Formula  Space group  System  Functional  Remark  Energy of formation [eV/atom]
Ge₂SeTe  Pmn2₁  -  r²SCAN+rVV10  -  -0.10
Cu₂Bi₂SnO₄SeS  Cmcm  -  r2SCAN  -  -0.97
In₃BiO₇  Cmcm  -  LAK  doubtful: it includes the strain energy of another functional's geometry  -1.58
BaGe₃O₄  P6̄2c  -  PBEsol+D3(BJ)  doubtful: it includes the strain energy of another functional's geometry  -1.77
Sn₄SSeTe₂  C2/m  -  PET-OMat-S (machine-learned potential)  -  -0.35
Cu8AgAu  P2/m  -  SevenNet-0 (machine-learned potential)  -  0.06
BeZnSi₂P₄  Ama2  -  r2SCAN  -  -0.35
monoclinic PdSe₂  -  -  optPBE-vdW  -  -0.27
MgCd₂Sc₆Pb₃  C2/m  -  r²SCAN+SOC  -  -0.39
MnAu₄Cd₃  I4/mmm  -  MACE-MPA-0 (machine-learned potential)  -  -0.14
TaAu₂  P6/mmm  -  PBEsol  -  -0.09
MgCoGa  P4/nmm  -  RPA@r²SCAN  doubtful: it includes the strain energy of another functional's geometry  -0.15
B₂Al₂P₃Sb  Cm  -  MACE-MPA-0+D3(BJ) (machine-learned potential)  -  -0.15
CuAlSe2  R3m  -  r²SCAN+D3(BJ)  doubtful: it includes the strain energy of another functional's geometry  -0.63
HfZrSnSe₆  R3̄  R3̄-ordered, unlike-pair fraction 0%  rev-vdW-DF2  -  -0.98
Ti₆Co₅Ir  Immm  -  r²SCAN+rVV10  doubtful: it includes the strain energy of another functional's geometry  -0.54